DFT results

Calculations on InCu2Sb (Pmmm) with OFR2 yield a mean density of states in a window of roughly ±0.2 eV centred on EF of 0.394 states/eV per atom and a mean carrier speed at the Fermi energy of 9.977 10⁵ m/s.
Calculations on Ba2CoAuN (P4/mmm) (at 1.5 GPa) with HSE06 yield a mean density of states in a window of roughly ±0.2 eV centred on EF of 0.373 states/eV per atom.
With HSE06, we obtain for HgAl2PbCl4 (C2/m) (lattice parameters set to HgIn2PbCl4 values) a mean density of states in a window of roughly ±0.2 eV centred on EF of 0.121 states/eV per atom.
With HSE06, we obtain for WRuAl2 (I4/mmm) (lattice parameters set to WRuNi2 values) a mean density of states in a window of roughly ±0.2 eV centred on EF of 0.429 states/eV per atom and a mean carrier speed at the Fermi energy of 8.228 10⁵ m/s.